DFT results

According to r²SCAN+rVV10, a shorted capacitor of wurtzite Al0.67Sc0.33N (0001) between Pt(111) electrodes (8 cation planes thick, ordered alloy with zigzag chains of the rarer cation, fcc Pt strained to fit the film, abrupt single-domain model, with Ga in place of all the outermost cations at its top interface, polarized toward the top interface) (remark: not checked against measurements) has a zero-field Pz of the mid-film structure (layered hexagonal reference) of 107.6 μC/cm2, an electric displacement field at the center of the film of 109.0 μC/cm2, a perpendicular strain ε⊥ at the centre of the film, measured from bulk with the same in-plane lattice of 0.1 % and a mean cation–anion relative polar displacement along the plane normal in the bulk of 0.50 angstrom. According to r²SCAN+rVV10, a regular Si-O bond near the interface of amorphous SiO₂ on β-Ga₂O₃(2̄01) (1.7 Å into the amorphous SiO2 from interface 1, total charge 0, reaction: Si-O + H2O → Si-OH + H-O) (remark: one path at one site in one model; the bonds that change differ from those named; not checked against measurements) has an ETS − EIS of 0.08 eV, a backward barrier of 1.11 eV and a ΔE_rxn of -1.03 eV. At the HSE06 on r²SCAN geometries level, an In atom (with a share of the trapped electrons; neighbours O at 2.13, 2.19, 2.23 and 2.29 Å; nearest metal In at 3.00 Å; 3.57 Å from the defect) at interstitial H (charge -1; as a hydroxyl; nearest metals Zn at 2.3 Å, Zn at 2.4 Å, Ga at 2.7 Å, Zn at 2.9 Å and Ga at 3.0 Å) in amorphous phase of In-Ga-Zn-O with 2:1:3 cation stoichiometry (remark: such values missed their lab check, which had only other elements; a learned potential made the glass; it may ionize in a larger cell; metals trap two of the electrons, and in HSE06 such forms are almost never as stable as charge +1; the sign means little, as η is near 1) shows a ¹¹⁵In NMR quadrupolar coupling parameter C_Q of -183 MHz and a quadrupole asymmetry parameter η of 0.86. At the HSE06 ΔSCF on r²SCAN geometries level, a Zn atom (with a share of the trapped electrons; neighbours O at 1.95, 1.99 and 1.99 Å; nearest metal Zn at 2.38 Å; 2.07 Å from the defect) at an O vacancy (charge 0; the missing O was bonded to 5 Zn; nearest metals Zn at 1.9 Å, Zn at 2.0 Å, Zn at 2.1 Å, Zn at 2.4 Å and Zn at 2.6 Å) in amorphous Ga-Zn-O with Ga:Zn = 1:5 (remark: not checked against measurements; a learned potential made the glass) shows a Zn 2p XPS binding energy shift vs. the mean over Zn atoms in the defect-free film of -0.12 eV. According to r²SCAN+rVV10//rev-vdW-DF2, Ru(CO)5 adsorbed on Ru(0001) precovered with 7.5 NH per nm² (1.59 nm² cell) (remark: the same calculation in rev-vdW-DF2 missed its lab check on clean surfaces; a ligand is bound by another atom than usual; an adsorbed state may be short-lived; it may split as it lands; the layer has a lower arrangement that the search missed) has an adsorption energy, with more negative values meaning stronger binding of -5.00 eV and a change in E_ads with respect to the pristine surface (positive = less strongly bound) of 0.32 eV. At the transition-state theory with Eckart tunneling on ωB97M-V//ωB97X-D3(BJ) level, the gas-phase silylation reaction RuF₅ + SiHCl₃ → Ru(SiCl₃)F₄ + HF (remark: not checked against measurements; a far lower saddle may exist) shows a log10 k at 100 °C (high-pressure limit, k in cm³ molecule⁻¹ s⁻¹) of -24.6, a log10 k at 200 °C (high-pressure limit, k in cm³ molecule⁻¹ s⁻¹) of -22.7, a log10 k at 300 °C (high-pressure limit, k in cm³ molecule⁻¹ s⁻¹) of -21.3 and a log10 k at 400 °C (high-pressure limit, k in cm³ molecule⁻¹ s⁻¹) of -20.3. According to rev-vdW-DF2, the band of the bend of OH bonded to three La (one mode per cell) at the reacting site after the step O-H* + SiMe3(NMe2) → O-SiMe3* + HNMe2 on hydroxylated hexagonal La2O3(0001), with 10.0 OH per nm² (1.2 nm² cell) (remark: such values missed their lab check in r2SCAN+rVV10; one of several forms of this termination; the product may have lower forms) has a harmonic vibrational wavenumber ν̃ of 512 cm-1. At the HISS level, S on O's site in HfZrO4 (Pc) (on the O site with 2 Hf + 1 Zr neighbours at a mean 2.11 Å, net spin 1 μB at charge +1 and 0 μB at charge 0) (remark: one charge is never the lowest (negative U); such values missed their lab check) shows a full width at half maximum of the emission band at 0 K for electron capture at charge +1 of 0.51 eV. According to r²SCAN on HSE06 geometries, Ca on Al's site next to Zn on Al's site in wurtzite AlN (P63mc) (charge 0, spin 1, about C1 symmetry, nucleus: Ca with 5 N at 2.17 to 2.82 Å, part of the defect, 2.23 Å from the atom with the most spin) (remark: the isotropic part lacks core polarization) has a ⁴³Ca Fermi-contact hyperfine constant of -9.08 MHz and an anisotropic ⁴³Ca hyperfine constant b (A∥ = a + 2b) of -3.39 MHz. At the rev-vdW-DF2//r²SCAN+rVV10 level, the removal of one surface atom as Rh(g) on initially clean Rh(111) after adsorption of 5.4 N atoms per nm² (cell area 0.75 nm²) (remark: not checked against measurements; an upper bound; r2SCAN+rVV10's magnetism here may be an artefact) shows an energy cost of removal at the easiest site found, with any ligands abstracted from the surface of 7.07 eV. According to ωB97M-V//ωB97X-D3(BJ), the gas-phase reaction Mo(CO)5 + Si(OH)(CH3)(OSiH3)2 → MoH(OSi(CH3)(OSiH3)2)(CO)5 (second reactant: a molecular model of a silanol beside a methyl; surface modeled: a low-k organosilicate) (remark: not checked against measurements; the path may end in a higher isomer of the product) has an enthalpy change from reactants to products at 298 K of -33.4 kJ/mol, a Gibbs free energy of reaction at 100 °C and 1 bar of 38.9 kJ/mol, a Gibbs free energy of reaction at 200 °C and 1 bar of 59.2 kJ/mol, a Gibbs free energy of reaction at 300 °C and 1 bar of 79.4 kJ/mol and a Gibbs free energy of reaction at 400 °C and 1 bar of 99.6 kJ/mol. According to rev-vdW-DF2 on r²SCAN+rVV10 geometries, one N2 molecule in non-crystalline GeO₂ (remark: not checked against measurements; a learned potential made the glass) has an E_sol (most stable site, vs. free gas, < 0 if bound, median of 5 cells) of -0.25 eV. According to DD-PBE0 on HSE06 geometries, the La–F complex (La_Zr–F_O) in zirconium silicate (ZrSiO₄) (I4₁/amd) (charge +1, spin 1/2, about C1 symmetry, nucleus: Zr with 8 O at 2.05 to 2.31 Å, 2.11 Å from the atom with the most spin) (remark: the defect's images may have set the spin's place) has a ⁹¹Zr quadrupole coupling constant CQ of -25.6 MHz and an integrated spin magnetization in the atom's Voronoi volume of -0.014 electrons. At the HSE06 ΔSCF on r²SCAN+rVV10 geometries level, an O atom (in C4H10O2Sb; bonded to C and Sb; one of 2 alike) of the adsorbed product of the step N-H* + Sb(OEt)3 → N-Sb(OEt)2* + EtOH on β-Si₃N₄(0001) termination carrying 6.0 NH₂ + 6.0 NH per nm² (surface coverage 0.67 nm⁻²) (remark: its lab check passed, but had no case like this; the product may have lower forms; less sure, as electrons probably drifted into a level that the hole pulls down) shows an O 1s BE (vs. E_vac of the adsorbate-free surface, one-point calibration to experiment) of 535.28 eV. According to HSE06, substitutional C on an O site with added H near the amorphous SiO₂/amorphous InGaZnO₄ interface (in the amorphous SiO₂, 1.2 Å away from interface 1) (remark: one site in one model) has a M_tot (spin) for charge state -1 of 0.00 μ_B. According to r²SCAN+rVV10, the reaction O-Zr(NEtMe)3* + NH2 → O-Zr(NEtMe)2(NMeCHMe)* + NH3 (hydrogen abstraction by a radical; following O-H* + Zr(NEtMe)4 → O-Zr(NEtMe)3* + HNEtMe; the grafted Zr is bonded to one O and one OH of the surface) on (101) face of α-cristobalite (SiO₂) bearing 4.9 single silanols (≡Si–OH) per square nanometre (simulation cell of area 1.63 nm²) (remark: not checked against measurements; no other adsorption site was searched) has an E_ads before reaction (negative = bound) of -0.16 eV.